With r2SCAN shifted to the HSE06 gap, we obtain for Sr6Mg7H26 (C2/m) a refractive index at 589 nm (at 64° from a) of 1.99, a refractive index at 589 nm (at 26° from c) of 2.00 and a refractive index at 589 nm (along b) of 2.01.